Computed values

Within HSE06 + spin-orbit coupling, electron transport in Ba3In2O5Te in P4/mmm, tetragonal is found to have a Seebeck coefficient at 300 K (doping 1e+18 per cm³) of -300 μV/K, a Seebeck coefficient at 300 K (doping 1e+19 per cm³) of -126 μV/K and a Seebeck coefficient at 300 K (doping 1e+20 per cm³) of -34 μV/K.

Within r²SCAN + spin-orbit coupling, electron transport in rhombohedral perovskite lanthanum aluminate is found to have a Seebeck coefficient at 300 K (doping 1e+18 per cm³) of -513 μV/K, a Seebeck coefficient at 300 K (doping 1e+19 per cm³) of -317 μV/K, a Seebeck coefficient at 300 K (doping 1e+20 per cm³) of -139 μV/K and a Seebeck coefficient at 300 K (doping 1e+21 per cm³) of -36 μV/K.

Within r²SCAN + spin-orbit coupling, holes in Ba3Sb2O6 in P-1 (remark: The holes are so heavy that they may hop rather than move in bands, which the calculation assumes) is found to have a Seebeck coefficient at 300 K (doping 1e+18 per cm³) of 672 μV/K, a Seebeck coefficient at 300 K (doping 1e+19 per cm³) of 473 μV/K, a Seebeck coefficient at 300 K (doping 1e+20 per cm³) of 275 μV/K and a Seebeck coefficient at 300 K (doping 1e+21 per cm³) of 66 μV/K.

Within r²SCAN + spin-orbit coupling, electron transport in alpha-strontium metasilicate is found to have a Seebeck coefficient at 300 K (doping 1e+18 per cm³) of -397 μV/K, a Seebeck coefficient at 300 K (doping 1e+19 per cm³) of -207 μV/K and a Seebeck coefficient at 300 K (doping 1e+20 per cm³) of -65 μV/K.